Computed values

m-HfO₂, Moᵢ, M_tot = 1 μ_B at q = +5, M_tot = 2 μ_B at q = +4 by HISS (remark: the spin is unsure; an unsure charge correction; this method missed its lab check) => trap level Et − Ev (+5/+4) 1.59 eV, trap depth Ec − Et (+5/+4) 4.99 eV
α-quartz SiO₂, Pb(Si) by r2SCAN with HSE06 band edges + a polaron self-interaction correction (remark: spin-orbit coupling matters here, and is left out; the host's gap may be too narrow) => trap level Et − Ev (+1/0) 1.21 eV, trap depth Ec − Et (+1/0) 6.58 eV
zircon-type HfSiO₄, As(Si) by HSE (remark: the host's gap may be too narrow; this method missed its lab check) => trap level Et − Ev (+1/-1) 4.48 eV, trap depth Ec − Et (+1/-1) 2.73 eV
hexagonal La₂O₃ [P3̄m1], Ce(La) by DD-RSH-CAM (remark: less sure for a partly filled d or f shell; r2SCAN misplaces the host's 4f levels; the host's gap may be too wide; not checked against measurements) => trap level Et − Ev (+1/0) 3.53 eV, trap depth Ec − Et (+1/0) 2.75 eV, trap level Et − Ev (0/-1) 5.76 eV, trap depth Ec − Et (0/-1) 0.52 eV
HfZrO4 [Pc], Mg on Hf's site, net spin 0 μB at charge 0 and 1 μB at charge -1 by r²SCAN (remark: the same atoms are lower as another defect; one charge is never the lowest (negative U); this method missed its lab check) => trap level Et − Ev (0/-1) 0.71 eV, trap depth Ec − Et (0/-1) 3.76 eV
substitutional Bi on the W site in freestanding 2H-WS₂ monolayer by dielectric-dependent range-separated hybrid r2SCAN (remark: such values missed their lab check) => trap level Et − Ev (+1/0) 0.49 eV, trap depth Ec − Et (+1/0) 2.44 eV, vacuum-referenced (+1/0) charge transition level -5.94 eV, trap level Et − Ev (0/-1) 1.45 eV, trap depth Ec − Et (0/-1) 1.48 eV, vacuum-referenced (0/-1) charge transition level -4.98 eV
Si2ON2 [Cmc21], Na on Si's site by DD-RSH-CAM (remark: a charge may not be stable; the host's gap may be too wide) => trap level Et − Ev (+1/0) 2.90 eV, trap depth Ec − Et (+1/0) 5.21 eV, trap level Et − Ev (0/-1) 2.96 eV, trap depth Ec − Et (0/-1) 5.14 eV
Al₇BN₈ [Cm], P(B), ordered alloy by DD-RSH-CAM => trap level Et − Ev (+2/0) 3.94 eV, trap depth Ec − Et (+2/0) 1.98 eV, trap level Et − Ev (0/-2) 4.59 eV, trap depth Ec − Et (0/-2) 1.32 eV
2H-MoTe2 [P63/mmc], N on Te's site by HSE (remark: a less sure level; not checked against measurements) => trap level Et − Ev (0/-1) 0.54 eV, trap depth Ec − Et (0/-1) 0.67 eV
ZrO2 [Pca21], K on Zr's site by r2SCAN with HSE06 band edges + a polaron self-interaction correction (remark: a charge may not be stable; the host's gap may be too narrow; the carriers probably lie mostly on the host's atoms) => trap level Et − Ev (-1/-2) 1.43 eV, trap depth Ec − Et (-1/-2) 4.07 eV, trap level Et − Ev (-2/-3) 1.59 eV, trap depth Ec − Et (-2/-3) 3.90 eV
B-Nb₂O₅, As(Nb) by r2SCAN with HSE06 band edges (remark: the host's gap is unsure; the carriers probably lie mostly on the host's atoms) => trap level Et − Ev (0/-2) 3.21 eV, trap depth Ec − Et (0/-2) 0.86 eV
ordered Sc₀.₁₂₅Al₀.₈₇₅N [Cm], Niᵢ, ordered alloy by HSE (remark: a lower state may be missing; less sure for a partly filled d or f shell; a charge may not be stable; the host's gap may be too narrow; this method missed its lab check) => trap level Et − Ev (-1/-2) 5.31 eV, trap depth Ec − Et (-1/-2) 0.07 eV